Crystal & Symmetry & System & Method & Remark & Result \\
\hline
Al & Im-3m & at 5 GPa & r²SCAN & - & DOS near E$_{F}$ (about ±0.2 eV) 0.370 states/eV per atom; mean Fermi speed 16.53 10⁵ m/s \\
calcium lanthanum iridium arsenide (CaLaIr$_{4}$As$_{4}$) & P4/mmm, no. 123 & +1.5% biaxial strain in the (001) plane & r²SCAN & - & DOS near E$_{F}$ (about ±0.2 eV) 0.475 states/eV per atom; E(ε) − E(0) 6.214 meV/atom; mean in-plane normal stress in the tension-positive convention 3.316 GPa \\
ordered Nb$_{0.8}$Ta$_{0.2}$W & P4/mmm, no. 123 & - & DFT-LDA & - & DOS near E$_{F}$ (about ±0.2 eV) 0.660 states/eV per atom \\
copper sulfide (CuS$_{2}$) & R$\bar{3}$m, no. 166 & - & rev-vdW-DF2 & - & DOS near E$_{F}$ (about ±0.2 eV) 0.622 states/eV per atom; mean Fermi speed 5.389 10⁵ m/s \\
silver copper aluminum telluride (Ag$_{2}$CuAlTe$_{4}$) & I$\bar{4}$, no. 82 & on the lattice of Ag2CuAlSe4 & GGA-PBEsol & - & DOS near E$_{F}$ (about ±0.2 eV) 0.507 states/eV per atom \\
B11 TiAu & P4/nmm, no. 129 & - & rSCAN & - & DOS near E$_{F}$ (about ±0.2 eV) 0.495 states/eV per atom; mean Fermi speed 4.197 10⁵ m/s \\
ordered Zn$_{4}$Al$_{0.5}$Ga$_{0.5}$ & C2/m, no. 12 & - & r²SCAN & - & DOS near E$_{F}$ (about ±0.2 eV) 0.276 states/eV per atom \\
lanthanum zirconium silver nitride (LaZrAgN) & Cmcm, no. 63 & -2% biaxial strain in the (100) plane & r2SCAN-L & - & DOS near E$_{F}$ (about ±0.2 eV) 0.627 states/eV per atom \\
CrCo2 & Cmcm & +2% biaxial strain in the (001) plane, other dimensions held & r2SCAN+rVV10 & - & DOS near E$_{F}$ (about ±0.2 eV) 1.096 states/eV per atom; E(ε) − E(0) 17.36 meV/atom; mean in-plane normal stress in the tension-positive convention 12.79 GPa \\
intermetallic Mo$_{2}$Co$_{3}$Al & Cmmm, no. 65 & at 4 GPa & vdW-DF2 & - & DOS near E$_{F}$ (about ±0.2 eV) 0.873 states/eV per atom \\
intermetallic Sc$_{5}$Cu$_{4}$Al & P4/mmm, no. 123 & - & r²SCAN & - & DOS near E$_{F}$ (about ±0.2 eV) 0.650 states/eV per atom \\
intermetallic YbPd$_{2}$Pt & P4/mmm, no. 123 & +0.8% biaxial strain in the (001) plane & SCAN+rVV10 & - & DOS near E$_{F}$ (about ±0.2 eV) 0.857 states/eV per atom; mean Fermi speed 3.765 10⁵ m/s; E(ε) − E(0) 1.257 meV/atom; mean in-plane normal stress in the tension-positive convention 1.307 GPa \\
lanthanum rhodium copper germanide (La$_{2}$RhCuGe$_{4}$) & Amm2, no. 38 & - & GGA-PBEsol & - & DOS near E$_{F}$ (about ±0.2 eV) 0.399 states/eV per atom \\
intermetallic HfNb$_{2}$Mo & Immm, no. 71 & on the lattice of TiNb2Mo & r2SCAN-L & - & DOS near E$_{F}$ (about ±0.2 eV) 1.080 states/eV per atom; mean Fermi speed 4.268 10⁵ m/s \\
Mo$_{4}$AlGeC$_{2}$ & P$\bar{6}$m2, no. 187 & -2.4% biaxial strain in the (10-10) plane & r2SCAN+rVV10 & - & DOS near E$_{F}$ (about ±0.2 eV) 0.516 states/eV per atom; E(ε) − E(0) 19.57 meV/atom; mean in-plane normal stress in the tension-positive convention -10.18 GPa \\
strontium palladium germanide (SrPdGe$_{3}$) & I4mm, no. 107 & - & GGA-PBEsol & - & DOS near E$_{F}$ (about ±0.2 eV) 0.364 states/eV per atom; Voigt–Reuss–Hill shear modulus 34.00 GPa; E$_{VRH}$ 89.63 GPa; C$_{11}$ 121.2 GPa; C$_{12}$ 58.09 GPa; C$_{13}$ 63.78 GPa \\
Pt2PdFe3 & P3m1 & - & rMS-RPBEl & - & DOS near E$_{F}$ (about ±0.2 eV) 0.799 states/eV per atom; spin polarization near E$_{F}$ -54.75 %; highest spin moment of any atom 3.123 μ_B \\
Ta2Mn3Al & P4/mmm & - & LAK & - & DOS near E$_{F}$ (about ±0.2 eV) 0.373 states/eV per atom; spin polarization near E$_{F}$ -6.11 %; highest spin moment of any atom 3.390 μ_B \\
palladium lead iodide (PdPbI$_{6}$) & R$\bar{3}$m, no. 166 & - & DFT-LDA & doubtful: the average over energy may be far from the value at the Fermi level itself, and can even change the other way & DOS near E$_{F}$ (about ±0.2 eV) 0.560 states/eV per atom \\
ordered Mg$_{0.5}$Zn$_{1.5}$CuSi & P3m1, no. 156 & - & DFT-LDA & - & DOS near E$_{F}$ (about ±0.2 eV) 0.282 states/eV per atom \\
niobium tin arsenide (Nb$_{6}$Sn$_{2}$As) & P$\bar{6}$2m, no. 189 & - & r²SCAN & - & DOS near E$_{F}$ (about ±0.2 eV) 0.845 states/eV per atom \\
intermetallic CoRuCuAl$_{2}$ & P4mm, no. 99 & +1.8% shear strain between [001] and [100] & HSE03 & - & DOS near E$_{F}$ (about ±0.2 eV) 0.539 states/eV per atom \\
rutile-type IrO$_{2}$ & - & - & HSE & - & DOS near E$_{F}$ (about ±0.2 eV) 0.386 states/eV per atom \\
intermetallic Fe$_{4}$Co$_{2}$PtNi$_{3}$ & Amm2, no. 38 & - & GGA-PBEsol & - & DOS near E$_{F}$ (about ±0.2 eV) 0.800 states/eV per atom; spin polarization near E$_{F}$ -40.51 %; highest spin moment of any atom 2.715 μ_B \\
PdAs$_{2}$O$_{6}$ & P$\bar{3}$1m, no. 162 & - & LAK & - & DOS near E$_{F}$ (about ±0.2 eV) 0.451 states/eV per atom \\
copper aluminum oxide (CuAl$_{2}$O$_{4}$) & P$\bar{4}$2m, no. 111 & - & GGA-PBEsol & - & DOS near E$_{F}$ (about ±0.2 eV) 0.512 states/eV per atom; spin polarization near E$_{F}$ -99.74 %; Voigt–Reuss–Hill shear modulus 26.97 GPa; E$_{VRH}$ 75.07 GPa; C$_{11}$ 141.9 GPa; C$_{12}$ 135.5 GPa \\
Cu3O2 & R-3m & - & r2SCAN-L & - & DOS near E$_{F}$ (about ±0.2 eV) 0.438 states/eV per atom; spin polarization near E$_{F}$ -9.27 %; highest spin moment of any atom 0.213 μ_B \\
niobium zirconium carbide (NbZr$_{2}$C$_{2}$) & Immm, no. 71 & - & AM05 & - & DOS near E$_{F}$ (about ±0.2 eV) 0.500 states/eV per atom \\
intermetallic Mn$_{3}$NbFe$_{2}$ & P4/mmm, no. 123 & - & DFT-LDA & doubtful: it relaxed to a cell whose proportions differ from the given one's by over 8% & DOS near E$_{F}$ (about ±0.2 eV) 1.429 states/eV per atom; spin polarization near E$_{F}$ 36.37 %; highest spin moment of any atom 1.738 μ_B \\
A15 V3Ga & Pm-3n & - & r²SCAN & - & DOS near E$_{F}$ (about ±0.2 eV) 1.227 states/eV per atom; spin polarization near E$_{F}$ -29.69 % \\
titanium tantalum tungsten carbide (Ti$_{2}$Ta$_{2}$W$_{2}$C$_{3}$) & C2/m, no. 12 & - & r²SCAN & doubtful & DOS near E$_{F}$ (about ±0.2 eV) 0.253 states/eV per atom \\
niobium sulfide (NbS) & P4/nmm, no. 129 & - & LDA (VWN) & - & DOS near E$_{F}$ (about ±0.2 eV) 0.732 states/eV per atom \\